{"compound": "HfO2 (hafnium oxide)", "space_group": "Pca21", "system": "Sc_{Hf}-Ta_{Hf}, charge +1, spin 1/2, about C1 symmetry, nucleus: Hf with 7 O at 2.01 to 2.24 Å, 2.24 Å from the atom with the most spin", "method": "PBEsol on HSE06 geometries", "remark": "the electron may be partly the host's own; the isotropic part lacks core polarization", "isotropic ¹⁷⁷Hf hyperfine coupling a [MHz]": -11.7, "axial ¹⁷⁷Hf hyperfine coupling b (A∥ = a + 2b) [MHz]": -0.35}